Within DD-RSH-CAM, Ba on Al's site in zinc-blende AlAs (space group F-43m) is found to have a distance between Ba and its nearest neighbor As in the +1 charge state of 2.96 angstrom, a displacement of Ba from the lattice site in charge state +1 of 1.19 angstrom, a distance between Ba and its nearest neighbor As in the 0 charge state of 2.92 angstrom, a displacement of Ba from the lattice site in charge state 0 of 1.03 angstrom, a distance between Ba and its nearest neighbor As in the -1 charge state of 2.94 angstrom and a displacement of Ba from the lattice site in charge state -1 of 0.87 angstrom. Barium at the indium position (Ba_In) in cubic InAs (space group #216) was studied in hybrid DFT (HSE06), where its distance between Ba and its nearest neighbor As in the +1 charge state equals 3.02 angstrom, its displacement of Ba from the lattice site in charge state +1 equals 1.35 angstrom, its distance between Ba and its nearest neighbor As in the 0 charge state equals 2.97 angstrom and its displacement of Ba from the lattice site in charge state 0 equals 1.17 angstrom. Ba on Ga's site in CuAu-ordered GaAlAs2 (space group P-4m2) (an ordered alloy) was studied in DD-RSH-CAM, where its distance between Ba and its nearest neighbor As in the +1 charge state equals 2.89 angstrom, its displacement of Ba from the lattice site in charge state +1 equals 1.06 angstrom, its distance between Ba and its nearest neighbor As in the 0 charge state equals 2.94 angstrom, its displacement of Ba from the lattice site in charge state 0 equals 0.88 angstrom, its distance between Ba and its nearest neighbor As in the -1 charge state equals 2.98 angstrom and its displacement of Ba from the lattice site in charge state -1 equals 0.68 angstrom.